First-principles data

Q: What does HSE06 give for the Lu_{Y} defect in SrYAuSe3 [Cmcm, No. 63] (doped with 25% lutetium)?
A: The theoretical widest DOS gap near the Fermi level E_F is 2.020 eV and the theoretical E_gap (HOMO-LUMO) is 2.020 eV.

Q: What does HLE16 give for the (010) facet of CdZnO2 [Pna2_1, No. 33] (slab thickness = 6.9 Å)?
A: The theoretical smallest valence-to-conduction band gap at the same k-point is 2.506 eV.

Task: estimate the HSEsol result for NbVNi6 [P-6m2].
Answer: theoretical band gap 0.00 eV

Q: What does BEEF-vdW give for the Ni_{Rh} defect (site 3 of 3) in Y4Rh3Pd [P4/mmm, No. 123] (1-in-12 replacement)?
A: The N(E) within ~0.4 eV of E_F is 0.561 states/eV per atom.

Task: estimate the PBEsol result for a sheet of ZrW2O8 (zirconium tungstate).
Answer: theoretical widest DOS gap near the Fermi level E_F 3.606 eV and theoretical E_gap (HOMO-LUMO) 3.606 eV

When undoped YVO4 (I41/amd) is measured, the optical gap is 4.0 eV (approximate absorption edge).
Task: estimate the DD-r²SCANH result for the Sc_{V} defect in zircon-type yttrium vanadate (1-in-6 replacement).
Answer: theoretical widest DOS gap near the Fermi level E_F 2.986 eV, theoretical E_gap (HOMO-LUMO) 0.000 eV, total magnetization of the cell 2 μB and largest local spin magnetic moment μ_spin 0.454 μB

Q: What does HSE06 give for Ni substituting for Rh in ScRhGa5 [P4/mmm] (1 in 4)?
A: The N(E) within ~0.4 eV of E_F is 0.242 states/eV per atom.

In the lab, Ca2Sn (Pnma) shows a band gap of 0.9 eV (298 K).
Task: estimate the GW (G0W0 from HSE06) result for cubic dicalcium stannide.
Answer: theoretical widest DOS gap near the Fermi level E_F 1.080 eV and theoretical E_gap (HOMO-LUMO) 1.080 eV

Q: What does rVV10 give for a neutral Sn vacancy in Hf2ZrSn2Se10 [P-1] (30-atom cell, from the pure elements)?
A: The ΔE_f is 2.90 eV.

Q: What does HSE06 give for the neutral Vac_{N} defect in ScHfN2 [P6_3/mmc, No. 194] (supercell size: 32 atoms)?
A: The N(E) within ~0.4 eV of E_F is 0.237 states/eV per atom.

Q: What does HISS+SOC give for the (11-20) facet of SrIn2SnO6 [R-3, No. 148] (slab thickness = 8.3 Å) (remark: doubtful: it includes the strain energy of another functional's geometry)?
A: The specific surface energy is 1.14 J/m^2.

Q: What does SCAN give for Cu3InTiSe4 [P-43m, No. 215]?
A: The effective mass of electrons is 1.11 m_0.

Q: What does PBEsol give for a (100) film of HfTa2Al2 (~11 Å thick, indexed on the ordered crystal's axes)?
A: The N(E) within ~0.2 eV of E_F is 0.959 states/eV per atom.

Q: What does MACE-MPA-0 (machine-learned potential) give for CdIn7P4As3Sb [P1] (close pair) (remark: doubtful: the cells may differ in a second way, such as a distortion that only some of them made, so their differences needn't come from the stated change)?
A: The pair interaction energy (negative = attractive) is 0.327 eV.

Task: estimate the r2SCAN result for the (110) surface of AgTeF6 [Fm-3m] (9.1 Å film).
Answer: specific surface energy 0.21 J/m^2

Q: What does PBEsol+D3 give for the (11-20) facet of Ga2Al2NP3 [P3m1, No. 156] (slab thickness = 7.3 Å)?
A: The valence band maximum below the vacuum level is 5.37 eV.

Q: What does HSE06 give for the (100) facet of YRhBi2 [P4/nmm, No. 129] (slab thickness = 4.5 Å) (remark: doubtful)?
A: The theoretical band gap is 0.26 eV.

Q: What does r2SCAN give for the (110) facet of Al2PSb [I-42d, No. 122] (slab thickness = 10.3 Å)?
A: The valence band maximum below the vacuum level is 5.48 eV.

Task: estimate the PBEsol result for the Br_{B} defect in hexagonal hafnium diboride (1-in-16 replacement).
Answer: N(E) within ~0.4 eV of E_F 0.273 states/eV per atom

Q: What does PBEsol give for the (100) facet of In2TeS4 [I4/m, No. 87] (slab thickness = 3.6 Å)?
A: The vacuum work function is 6.20 eV.

Task: estimate the SG4 result for the (010) facet of Ca6Zn5Ga [Cmmm, No. 65] (slab thickness = 15.3 Å).
Answer: N(E) within ~0.2 eV of E_F 0.726 states/eV per atom

Q: What does MACE-MPA-0 (machine-learned potential) give for Ti4Nb4Mo4CoCu3 [P-43m]?
A: The shear modulus (VRH average) is 53.97 GPa, the polycrystalline Young's modulus (Hill) is 146.9 GPa, the highest Γ-point phonon frequency of the simulation cell is 249.4 cm-1, the formation energy referenced to the F-43m phases of TiNbMoCo and TiNbMoCu is 7.318 meV/atom, the polycrystalline Poisson's ratio ν (Hill average) is 0.361 and the longitudinal wave velocity of the polycrystalline aggregate is 5.553 km s⁻¹.

Task: estimate the PET-OMAD-S+D3(BJ) (machine-learned potential) result for In2AlGa3Se6 [Cm, No. 8].
Answer: bulk modulus B 33 GPa

Q: What does SOGGA give for the (100) facet of Co4Ni5 [I4/mmm, No. 139] (slab thickness = 7.4 Å) (remark: doubtful: it includes the strain energy of another functional's geometry)?
A: The specific surface energy is 2.93 J/m^2.